ScZrSn2 in P2/c | r2SCAN meta-GGA | nearest-neighbour Sc–Sn distance 2.92 angstrom | nearest-neighbour Zr–Sn distance 2.93 angstrom
V$_{2}$Ag$_{2}$O$_{7}$ in C2/m, monoclinic | r2SCAN meta-GGA | nearest-neighbour V–O distance 1.68 angstrom | nearest-neighbour Ag–O distance 2.12 angstrom
ordered CrTeBr$_{0.5}$Cl$_{0.5}$ in Pmm2, orthorhombic | r2SCAN+rVV10 | nearest-neighbour Cr–Cl distance 2.41 angstrom | nearest-neighbour Cr–Br distance 2.52 angstrom | nearest-neighbour Cr–Te distance 2.70 angstrom
CaMn2O4 in I41/a | r2SCAN+U | nearest-neighbour Mn–O distance 1.90 angstrom | nearest-neighbour Ca–O distance 2.23 angstrom
Yb2Cu3(TeO3)4Cl4 in P-1 | r2SCAN+U+rVV10 | nearest-neighbour Te–O distance 1.89 angstrom | nearest-neighbour Cu–O distance 1.93 angstrom | nearest-neighbour Yb–O distance 2.25 angstrom | nearest-neighbour Cu–Cl distance 2.27 angstrom
CsH$_{2}$Br$_{3}$ in C2/c, monoclinic | r2SCAN+rVV10 | nearest-neighbour H–Br distance 1.53 angstrom | nearest-neighbour Cs–Br distance 3.59 angstrom
CdGa2Cl4 in Pbam | r2SCAN+rVV10 | nearest-neighbour Cd–Cl distance 2.59 angstrom | nearest-neighbour Ga–Cl distance 2.77 angstrom
SnLa$_{3}$O in Cmmm, orthorhombic | r2SCAN+rVV10 | nearest-neighbour La–O distance 2.46 angstrom | nearest-neighbour La–Sn distance 3.49 angstrom
Mo$_{4}$FeSr$_{5}$O$_{15}$ in P1, triclinic | r2SCAN+U | nearest-neighbour Mo–O distance 1.90 angstrom | nearest-neighbour Fe–O distance 1.95 angstrom | nearest-neighbour Sr–O distance 2.60 angstrom
Pu2LiRb3O9 in P-3m1 | r2SCAN+U | nearest-neighbour Pu–O distance 1.92 angstrom | nearest-neighbour Li–O distance 2.35 angstrom | nearest-neighbour Rb–O distance 2.97 angstrom
Sc$_{5}$P$_{4}$S in I4/m, tetragonal | r2SCAN meta-GGA | nearest-neighbour Sc–P distance 2.62 angstrom | nearest-neighbour Sc–S distance 2.65 angstrom
Sc3Rh7P4 in C2/m | r2SCAN meta-GGA | nearest-neighbour Rh–P distance 2.26 angstrom | nearest-neighbour Sc–P distance 2.74 angstrom | nearest-neighbour Sc–Rh distance 2.79 angstrom